PbO2 (plumbic oxide) (space group I41/amd, tetragonal), 300 K | r2SCAN | cubic-to-harmonic force ratio in percent at classical thermal displacements: 16 | four-phonon percentage of the total scattering rate of heat-carrying phonons: 19 | percentage contribution of tunneling to thermal conductivity: 7
monoclinic silicon diphosphate | r2SCAN | frequency of the strongest Raman-active phonon: 396 cm^-1 | percentage share of the strongest Raman line in the spectrum's area: 14 | scattering efficiency of the strongest Raman line: 19 ×10⁻⁹ per cm per sr | spectrally integrated Raman efficiency (all bands): 140 ×10⁻⁹ per cm per sr | average electronic dielectric constant: 2.61
SrCa3Ge2 (space group Pmc21, orthorhombic), conduction electrons | HSE06 with spin–orbit coupling | Seebeck coefficient S at T = 900 K and doping concentration 1e+18 cm⁻³: -458 uV/K | Seebeck coefficient S at T = 900 K and doping concentration 1e+19 cm⁻³: -363 uV/K | Seebeck coefficient S at T = 900 K and doping concentration 1e+20 cm⁻³: -203 uV/K | Seebeck coefficient S at T = 900 K and doping concentration 1e+21 cm⁻³: -106 uV/K
ZnPt3O6 (space group Cmmm, orthorhombic), hole carriers | HSE06 with spin–orbit coupling | Seebeck coefficient S at T = 600 K and doping concentration 1e+18 cm⁻³: 711 uV/K | Seebeck coefficient S at T = 600 K and doping concentration 1e+19 cm⁻³: 512 uV/K | Seebeck coefficient S at T = 600 K and doping concentration 1e+20 cm⁻³: 312 uV/K | Seebeck coefficient S at T = 600 K and doping concentration 1e+21 cm⁻³: 99 uV/K
CaMnSb2 (space group P4/nmm) | r²SCAN+rVV10 (remark: has imaginary modes; without LO-TO splitting) | highest phonon wavenumber at q = 0 (without LO–TO splitting): 219 cm^-1
half-Heusler ZrPdPb, 300 K | r2SCAN | wavenumber below which modes carry 50% of the heat in a polycrystal with 100 nm grains: 64 cm^-1 | wavenumber below which modes carry 90% of the heat in a polycrystal with 100 nm grains: 140 cm^-1
YVO4 (yttrium vanadate) (space group I41/amd, tetragonal), 600 K | r2SCAN | cubic-to-harmonic force ratio in percent at classical thermal displacements: 19 | four-phonon percentage of the total scattering rate of heat-carrying phonons: 15 | percentage contribution of tunneling to thermal conductivity: 13
Ag6CoF12 (space group P-1, triclinic) | r²SCAN+U | mean Ag on-site force constant: 116 N/m | mean Co on-site force constant: 312 N/m | mean F on-site force constant: 70 N/m